First-principles data

r2SCAN with HSE06's shift gives amorphous Si₁₅Se₅₃S₃₂ (remark: a learned potential made the glass) an optical constant n at 1550 nm of 2.213.

r2SCAN with HSE06's shift gives amorphous Ge48As20Te32 (remark: a learned potential made the glass) an optical constant n at 1550 nm of 4.633.

r2SCAN with HSE06's shift predicts that amorphous Ge₂₃Sb₁₅Te₅₃S₉ (remark: a learned potential made the glass) has an optical constant n at 1550 nm of 4.397.

r2SCAN with HSE06's shift gives amorphous Sb33Ge11Te31S25 (remark: a learned potential made the glass) an optical constant n at 1550 nm of 4.275.

r2SCAN with HSE06's shift predicts that amorphous Ge₃₃Si₃₄Te₃₃ (remark: a learned potential made the glass) has an optical constant n at 1550 nm of 4.220.

r2SCAN with HSE06's shift gives amorphous Sn₅Ge₂₈Se₆₇ (remark: a learned potential made the glass) an optical constant n at 1550 nm of 2.449.

r2SCAN with HSE06's shift gives amorphous Ge₂₄As₃₇Se₃₉ (remark: a learned potential made the glass) an optical constant n at 1550 nm of 3.184.

r2SCAN with HSE06's shift gives amorphous Ge₃₀As₂₇Sb₉Te₃₄ (remark: a learned potential made the glass) an optical constant n at 1550 nm of 4.558.

r2SCAN with HSE06's shift predicts that amorphous Ge₂₅Te₅₀Se₂₅ (at.%) (remark: a learned potential made the glass) has an optical constant n at 1550 nm of 3.523.

r2SCAN with HSE06's shift gives amorphous Ge₂₅As₁₄Te₃₃Se₂₈ (remark: a learned potential made the glass) an optical constant n at 1550 nm of 3.376.

r2SCAN with HSE06's shift predicts that amorphous Ge₁₂As₄₃Se₄₅ (remark: a learned potential made the glass) has an optical constant n at 1550 nm of 2.932.

r2SCAN with HSE06's shift predicts that amorphous As₅₀Sb₁₂Se₃₈ (remark: a learned potential made the glass) has an optical constant n at 1550 nm of 3.417.